First-principles data

Sb1 Te6 Y3 (C2/m, #12) | r2SCAN | high-frequency dielectric constant ε∞: 10.09
As1 Bi1 O3 (P2_1/c, #14) | r2SCAN | high-frequency dielectric constant ε∞: 4.72
TiWO5 (P-1) | HSE06 | high-frequency dielectric constant ε∞: 5.34 | minimum optical phonon frequency at q = 0: 87 cm^-1 | maximum phonon frequency ω_max at Γ (with NAC): 1028 cm^-1
CsLu4Ga3Sn2O15 (P3) | r2SCANh | high-frequency dielectric constant ε∞: 3.20 | minimum optical phonon frequency at q = 0: 26 cm^-1 | maximum phonon frequency ω_max at Γ (with NAC): 713 cm^-1
AgBi2InS5 (C2/m) | r2SCAN | high-frequency dielectric constant ε∞: 10.75 | frequency of the lowest-lying optical mode: 21 cm^-1 | maximum phonon frequency ω_max at Γ (with NAC): 327 cm^-1 | refractive index for light polarised along the slowest principal axis: 3.47 | average Born effective charge of In: 4.40 e
Li2 O3 Pb2 (I2_13, #199) | HSE06 | high-frequency dielectric constant ε∞: 5.76 | minimum optical phonon frequency at q = 0: 58 cm^-1 | maximum phonon frequency ω_max at Γ (with NAC): 584 cm^-1
CrTi2V2O8 (P1) | PBEsol+U, on the structure from r2SCAN+U | high-frequency dielectric constant ε∞: 11.57
P1 Tc1 (F-43m, #216) | HSE06+D3 | high-frequency dielectric constant ε∞: 46.94 | minimum optical phonon frequency at q = 0: 433 cm^-1 | maximum phonon frequency ω_max at Γ (with NAC): 529 cm^-1
nickel tantalate (Pbcn, #60) | HSE06, on the structure from r2SCAN+U | high-frequency dielectric constant ε∞: 4.53
Ge2 O3 (R-3c, #167) | HSE06 | high-frequency dielectric constant ε∞: 3.12 | minimum optical phonon frequency at q = 0: 33 cm^-1 | maximum phonon frequency ω_max at Γ (with NAC): 964 cm^-1
scandium orthotantalate (P2_1/c, #14) | r2SCAN | high-frequency dielectric constant ε∞: 4.85 | minimum optical phonon frequency at q = 0: 74 cm^-1 | maximum phonon frequency ω_max at Γ (with NAC): 865 cm^-1 | mean infrared-active phonon frequency: 99 cm^-1
rock-salt SrTe (Fm-3m) | r2SCANh | high-frequency dielectric constant ε∞: 5.15 | minimum optical phonon frequency at q = 0: 117 cm^-1 | maximum phonon frequency ω_max at Γ (with NAC): 165 cm^-1
Ba4Ti4(CN2)F22 (P-1) | r2SCANh | high-frequency dielectric constant ε∞: 2.69 | minimum optical phonon frequency at q = 0: 33 cm^-1 | maximum phonon frequency ω_max at Γ (with NAC): 2243 cm^-1
Ag3 Ir5 S9 (R-3, #148) | HSE06 | high-frequency dielectric constant ε∞: 10.52 | minimum optical phonon frequency at q = 0: 17 cm^-1 | maximum phonon frequency ω_max at Γ (with NAC): 430 cm^-1
Ge2 Hg1 O7 Si2 (P-1, #2) | HSE06 | high-frequency dielectric constant ε∞: 2.88 | minimum optical phonon frequency at q = 0: 48 cm^-1 | maximum phonon frequency ω_max at Γ (with NAC): 1210 cm^-1
MnSiO3 (P21/c) | HSE06, on the structure from r2SCAN+U | high-frequency dielectric constant ε∞: 3.02